{"compound": "tetragonal Sc2HfGa", "space_group": "P4/mmm, no. 123", "method": "r²SCAN", "formation energy [eV atom⁻¹]": -0.3}
{"compound": "Y3NbRu4", "space_group": "P4/mmm", "method": "TM", "formation energy [eV atom⁻¹]": -0.3}